* CdZnO2 (R3m), (11-20) surface, 3.4 Å film: PBE+D3(BJ) conduction band minimum below the vacuum level 3.87 eV
* rhombohedral ZnHgTe2 (R3m), (11-20)-oriented surface, 11.3 Å slab: HSEsol conduction band minimum below the vacuum level 4.09 eV
* hexagonal GaS (P63mc), 2D sheet, 3-layer: r²SCAN+D3(BJ) conduction band minimum below the vacuum level 3.89 eV
* zinc-blende AlN, (110)-oriented surface, 10.8 Å slab: r2SCAN conduction band minimum below the vacuum level 2.63 eV [observed: AlN (wurtzite, P63mc): electron affinity = 1.9 eV (298 K)]
* rhombohedral AsSbSTe2 (R3m), 2D sheet, 2-layer: PBE+D3 (remark: doubtful) conduction band minimum below the vacuum level 3.93 eV
* SiO2, (001) thin film, thickness of about 9 Å, with substitution of the outermost O by Se: PBE conduction band minimum below the vacuum level 4.05 eV
* trigonal Ga3AlAs4 (P3m1), (11-20)-oriented surface, 8.0 Å slab: r2SCAN conduction band minimum below the vacuum level 3.77 eV
* monoclinic WSeS (C2/m), 2D sheet, 2-layer: PBE+D3(BJ) conduction band minimum below the vacuum level 3.76 eV